Compound & Space group & System & Method & Remark & Surface formation energy [J/m2] \\
\hline
URuB$_4$ & #65 & (010) face, 4.7 Å thick & SevenNet-0 (machine-learned potential) & - & 2.04 \\
Si4CGe3 & P3m1 & (11-20) surface, 3.7 Å film & HSE06 hybrid DFT & doubtful: it includes the strain energy of another functional's geometry & 0.58 \\
RbO$_2$F$_2$ & #12 & (010) face, 8.8 Å thick & HSE06 hybrid DFT & doubtful: it includes the strain energy of another functional's geometry & -0.12 \\
Sc$_4$RhPd$_2$Au & #166 & (10$\bar{1}$0) face, 5.3 Å thick & HSE06 hybrid DFT & doubtful: it includes the strain energy of another functional's geometry & 1.41 \\
Ti4AuAsN2 & P-6m2 & (11-20) surface, 7.7 Å film & HSE06 hybrid DFT & doubtful: it includes the strain energy of another functional's geometry & 1.81 \\
yttrium indate & #62 & (001) face, 8.2 Å thick & DFT (PBEsol) & - & 1.32 \\
CaCoF$_4$ & #88 & (001) face, 5.5 Å thick & MACE-MPA-0 (machine-learned potential) & - & 0.43 \\
MgYPdAu & #216 & (110) face, 11.9 Å thick & r²SCAN+SOC & doubtful: it includes the strain energy of another functional's geometry & 1.06 \\
ZnP2 & Pna21 & (100) surface, 4.6 Å film & HSE06 hybrid DFT & - & 0.53 \\
RbSr$_2$BiO$_5$ & #71 & (100) face, 4.2 Å thick & MACE-MPA-0 (machine-learned potential) & - & 0.59 \\
L12 USn$_3$ & - & (111) face, 10.5 Å thick & HSE06 hybrid DFT & not the ground state; doubtful: it includes the strain energy of another functional's geometry & 0.39 \\
FePt$_4$ & #166 & (10$\bar{1}$1) face, 4.7 Å thick & r2SCAN meta-GGA & - & 1.82 \\
BaPd2Au & R-3m & (11-20) surface, 11.6 Å film & HSE06 hybrid DFT & doubtful: it includes the strain energy of another functional's geometry & 0.80 \\
Fe$_7$Si & #139 & (100) face, 9.8 Å thick & DFT (PBEsol) & - & 2.73 \\
In6Al7 & R-3m & (10-11) surface, 9.5 Å film & DFT (PBEsol) & - & 0.67 \\
Nb$_2$W$_4$Mo$_3$ & #164 & (0001) face, 8.2 Å thick & HSE06 hybrid DFT & doubtful: it includes the strain energy of another functional's geometry & 3.36 \\
CsScCdCl6 & P312 & (11-20) surface, 6.7 Å film & MS-PBEl & doubtful: it includes the strain energy of another functional's geometry & 0.10 \\
Mg$_{13}$Mn & #12 & (110) face, 14.2 Å thick & r2SCAN meta-GGA & not the ground state & 0.74 \\
ordered Zr$_{0.5}$Ti$_{0.5}$O$_2$ & #113 & (100) face, 4.7 Å thick & DFT-LDA & doubtful: it includes the strain energy of another functional's geometry & 1.15 \\
Sc$_2$SiTe & #166 & (10$\bar{1}$0) face, 3.4 Å thick & r2SCAN meta-GGA & - & 1.29 \\
NbWMo$_2$ & #71 & (010) face, 9.0 Å thick & vdW-DF3-opt2 & doubtful: it includes the strain energy of another functional's geometry & 3.08 \\
CrPt$_5$ & #65 & (010) face, 11.7 Å thick & HSE06 hybrid DFT & doubtful: it includes the strain energy of another functional's geometry & 1.84 \\
Y3Cu2Zn4 & C2/m & (001) surface, 7.6 Å film & r²SCAN+SOC & doubtful: it includes the strain energy of another functional's geometry & 1.18 \\
Ti4CrGe3 & I4/mcm & (101) surface, 4.4 Å film & HSE06 hybrid DFT & doubtful: it includes the strain energy of another functional's geometry & 1.96 \\